{"formula": "CsSn", "sg": "C2/c", "xc": "mBJ", "computed excess of the least direct gap over the band gap in mBJ [eV]": 0.04}